First-principles data

We ran r2SCAN on a Si dangling bond (backed by three Si) near the interface of SiO2 on Si(001) (0.8 Å into the Si from interface 2) (remark: one site in one model; shallow levels aren't counted) and found that its equilibrium charge state at E<sub>F</sub> = E<sub>VBM</sub> of Si is 0.00 e and its charge state of lowest formation energy at the Si conduction band minimum is -1 e.